According to PET-MAD-S 1.6 (machine-learned potential), Na2Li4AsSb in Pmm2, no. 25 has a bulk modulus of 20 GPa.

At the SevenNet-0 (machine-learned potential) level, Mg2CdBN3 in P63/mmc, no. 194 shows a bulk modulus of 87 GPa.

According to DFT (r2SCAN), platinum diphosphide in C2/c, no. 15 has a bulk modulus of 144 GPa.

According to DFT-PBEsol, LuSb2O4Cl in P4/mmm, no. 123 has a bulk modulus of 89 GPa.

According to DFT-PBEsol, Na2YSbTe4 in P2/m has a bulk modulus of 31 GPa.

According to DFT (r2SCAN), strontium scandate in P21/m, no. 11 has a bulk modulus of 127 GPa.

According to DFT-PBEsol, Na3LiCl4 in Imm2, no. 44 has a bulk modulus of 21 GPa.

At the DFT-PBEsol level, TaCo3Zn2 in P4/mmm, no. 123 shows a bulk modulus of 201 GPa.

According to PET-OMat-S (machine-learned potential), LaAg2SnGe in I4mm, no. 107 has a bulk modulus of 71 GPa.

According to PET-OMAD-S (machine-learned potential), TiGe3C4 in P3m1, no. 156 has a bulk modulus of 172 GPa.

At the DFT (r2SCAN) level, Sn2PbSiO8 in C2/m shows a bulk modulus of 201 GPa.

According to DFT (r2SCAN), ScWO4 in Cmmm, no. 65 has a bulk modulus of 221 GPa.

At the MACE-MPA-0 (machine-learned potential) level, Ca2SnS3 in P-3m1, no. 164 shows a bulk modulus of 57 GPa.

At the DFT-PBEsol level, Ta3W2Ni in P4/mmm, no. 123 shows a bulk modulus of 245 GPa.

At the SevenNet-0 (machine-learned potential) level, LaScAg2F8 in I4/mmm, no. 139 shows a bulk modulus of 64 GPa.

According to DFT-PBEsol, PdRhCo3 in Cmmm, no. 65 has a bulk modulus of 232 GPa.

According to DFT-PBEsol, CdZn2SeTe2 in P3m1, no. 156 has a bulk modulus of 49 GPa.

According to DFT-PBEsol, NbTi3C2 in Pm, no. 6 has a bulk modulus of 166 GPa.

At the DFT-PBEsol level, Sr3Ga2O6 in I4/mmm, no. 139 shows a bulk modulus of 122 GPa.

At the PET-OMat-S (machine-learned potential) level, VPt3Zn2 in P4/mmm, no. 123 shows a bulk modulus of 185 GPa.

According to DFT-PBEsol, AgCoS2 in C2/m (remark: doubtful: it relaxed to a cell whose proportions differ from the given one's by over 8%) has a bulk modulus of 109 GPa.

At the PET-OMat-S (machine-learned potential) level, Hf6Nb2WIn3 in Cmmm, no. 65 shows a bulk modulus of 112 GPa.

At the MACE-MPA-0+D3(BJ) (machine-learned potential) level, La2LuAlO6 in P21/c, no. 14 shows a bulk modulus of 176 GPa.

According to DFT-PBEsol, SrBe2As2 in I4/mmm, no. 139 has a bulk modulus of 66 GPa.